| crystal | space group | theory | remark | result |
|---|---|---|---|---|
| MgCd2ZnSO3 | Pm | MACE-MPA-0 (machine-learned potential) | - | polycrystalline shear modulus in the Voigt-Reuss-Hill approximation 25.33 GPa; Young's modulus (Voigt–Reuss–Hill average) 69.02 GPa; ω_max(Γ) of the simulation cell 475.8 cm-1; ΔE_mix vs. Pm MgCd2ZnO4 and Pm MgCd2ZnS4 -3.961 meV/atom; ν (Hill average) 0.362; longitudinal sound speed in the polycrystalline material 4.832 km s⁻¹ |
| Fe5Al2 | R-3m | SevenNet-0 (machine-learned potential) | - | polycrystalline shear modulus in the Voigt-Reuss-Hill approximation 52.68 GPa; Young's modulus (Voigt–Reuss–Hill average) 140.5 GPa; C11 222.2 GPa; C12 85.89 GPa; C13 91.64 GPa; C33 297.3 GPa |
| ScY2N3 | Immm | PET-OMat-S (machine-learned potential) | - | polycrystalline shear modulus in the Voigt-Reuss-Hill approximation 123.7 GPa; Young's modulus (Voigt–Reuss–Hill average) 296.4 GPa; ν (Hill average) 0.198; longitudinal sound speed in the polycrystalline material 7.833 km s⁻¹; v_t (polycrystal) 4.808 km s⁻¹; Debye temperature Θ_D from the average sound velocity 660.4 K |
| Sn2Si5C | Cmm2 | PET-OMat-S (machine-learned potential) | - | polycrystalline shear modulus in the Voigt-Reuss-Hill approximation 44.07 GPa; Young's modulus (Voigt–Reuss–Hill average) 112.0 GPa; ν (Hill average) 0.271; H_V (empirical estimate) 6.654 GPa; longitudinal sound speed in the polycrystalline material 5.992 km s⁻¹; v_t (polycrystal) 3.361 km s⁻¹ |
| Cs3K2AgSb2 | R-3m | PBEsol | - | polycrystalline shear modulus in the Voigt-Reuss-Hill approximation 8.19 GPa; Young's modulus (Voigt–Reuss–Hill average) 20.87 GPa; C11 30.14 GPa; C12 10.59 GPa; C13 4.71 GPa |
| Mo2Co5Pt | Amm2 | EAM (force field) | doubtful: it relaxed to a cell whose proportions differ from the given one's by over 8% | polycrystalline shear modulus in the Voigt-Reuss-Hill approximation 54.17 GPa; Young's modulus (Voigt–Reuss–Hill average) 146.6 GPa; ω_max(Γ) of the simulation cell 294.3 cm-1; ΔE_mix vs. P63/mmc MoCo3 and P63/mmc MoPt3 -110.4 meV/atom; ν (Hill average) 0.353; longitudinal sound speed in the polycrystalline material 4.631 km s⁻¹ |
| TaNi4 | I4/m | MACE-MPA-0 (machine-learned potential) | - | polycrystalline shear modulus in the Voigt-Reuss-Hill approximation 78.35 GPa; Young's modulus (Voigt–Reuss–Hill average) 207.7 GPa; C11 280.0 GPa; C12 146.6 GPa; C13 170.3 GPa; C33 253.3 GPa |
| CaAg2SiTe4 | I-42m | PET-OMat-S+D3(BJ) (machine-learned potential) | doubtful: it relaxed to a cell whose proportions differ from the given one's by over 8% | polycrystalline shear modulus in the Voigt-Reuss-Hill approximation 11.17 GPa; Young's modulus (Voigt–Reuss–Hill average) 30.42 GPa; C11 68.63 GPa; C12 42.41 GPa; C13 34.02 GPa; C33 30.86 GPa |
| Gd6Ga2CO | Fm-3m | MACE-MPA-0 (machine-learned potential) | - | polycrystalline shear modulus in the Voigt-Reuss-Hill approximation 42.82 GPa; Young's modulus (Voigt–Reuss–Hill average) 109.7 GPa; ω_max(Γ) of the simulation cell 415.0 cm-1; ν (Hill average) 0.281; longitudinal sound speed in the polycrystalline material 4.160 km s⁻¹; v_t (polycrystal) 2.297 km s⁻¹ |
| Ga5AlPBi5 | P3m1 | PET-OMat-S (machine-learned potential) | - | polycrystalline shear modulus in the Voigt-Reuss-Hill approximation 20.70 GPa; Young's modulus (Voigt–Reuss–Hill average) 52.35 GPa; C11 65.97 GPa; C12 27.12 GPa; C13 16.84 GPa; C33 80.14 GPa |
| MoTa4NbC6 | P3m1 | PET-MAD-S 1.6 (machine-learned potential) | - | polycrystalline shear modulus in the Voigt-Reuss-Hill approximation 134.9 GPa; Young's modulus (Voigt–Reuss–Hill average) 345.1 GPa; C11 431.1 GPa; C12 149.4 GPa; C13 202.0 GPa; C33 376.5 GPa |
| SbNO | I212121 | PBEsol | - | polycrystalline shear modulus in the Voigt-Reuss-Hill approximation 9.76 GPa; Young's modulus (Voigt–Reuss–Hill average) 25.33 GPa; ν (Hill average) 0.297; longitudinal sound speed in the polycrystalline material 2.829 km s⁻¹; v_t (polycrystal) 1.521 km s⁻¹ |
| BiSbSeTe2 | P2/m | rVV10 | - | polycrystalline shear modulus in the Voigt-Reuss-Hill approximation 19.77 GPa; Young's modulus (Voigt–Reuss–Hill average) 49.80 GPa; ν (Hill average) 0.260 |
| InBSb2 | P-4m2 | HSE06 | - | polycrystalline shear modulus in the Voigt-Reuss-Hill approximation 35.98 GPa; Young's modulus (Voigt–Reuss–Hill average) 91.26 GPa; C11 118.4 GPa; C12 28.75 GPa; C13 45.22 GPa; C33 116.7 GPa |
| Zn2SnSiN4 | Pm | PBEsol | - | polycrystalline shear modulus in the Voigt-Reuss-Hill approximation 67.09 GPa; Young's modulus (Voigt–Reuss–Hill average) 173.5 GPa; ν (Hill average) 0.293; longitudinal sound speed in the polycrystalline material 6.311 km s⁻¹; v_t (polycrystal) 3.415 km s⁻¹; Debye temperature Θ_D from the average sound velocity 495.1 K |
| SrCa2Sb2 | P-3m1 | PET-OMat-S+D3(BJ) (machine-learned potential) | - | polycrystalline shear modulus in the Voigt-Reuss-Hill approximation 16.78 GPa; Young's modulus (Voigt–Reuss–Hill average) 42.88 GPa; C11 60.78 GPa; C12 26.41 GPa; C13 25.74 GPa; C33 31.33 GPa |